Computed values

Within HSE06+D3(BJ), SiTe (Cmc21) is found to have a lowest optical phonon at the zone centre (negative if imaginary) of 63.39 cm⁻¹.

rock-salt ScS (Fm-3m) (-0.75% uniaxial strain along [001]) was studied in PBEsol, where its lowest optical phonon at the zone centre (negative if imaginary) equals 323.8 cm⁻¹.

Within r2SCAN, In2Al5As5P2 (No. 160) is found to have a lowest optical phonon at the zone centre (negative if imaginary) of 32.96 cm⁻¹, a mean lattice thermal conductivity at 300 K of 25.10 W/(m K), a lattice thermal conductivity across the c axis at 300 K of 31.02 W/(m K), a lattice thermal conductivity along the c axis at 300 K of 13.26 W/(m K) and a mean lattice thermal conductivity at 300 K with a single isotope of each element of 25.13 W/(m K).

Hg4SiGe3Te4 (No. 156) was studied in r2SCAN, where its lowest optical phonon at the zone centre (negative if imaginary) equals 35.84 cm⁻¹.